r2SCAN+rVV10 predicts that Sc8P4Se3S (Fmm2) (remark: doubtful: it includes the strain energy of another functional's geometry) has a mixing energy relative to Sc$_2$PSe and Sc$_2$PS in the Pmmn structure of 3.303 meV per atom.